DFT results

Al_4/4H-SiC(0001) with each topmost Si atom capped by one H, most stable configuration found, no reaction with the surface by rev-vdW-DF2 (remark: the same calculation in r2SCAN+rVV10 missed its lab check; a larger cell may hold a lower, longer shape) → binding energy per atom against isolated adatoms (positive if bound) 1.28 eV, energy to detach one atom as an isolated adatom 2.21 eV, energy per atom relative to the bulk metal 1.66 eV, binding energy per atom against free atoms (positive if bound) 1.68 eV, energy to split into adsorbed clusters of 2 and 2 atoms 2.55 eV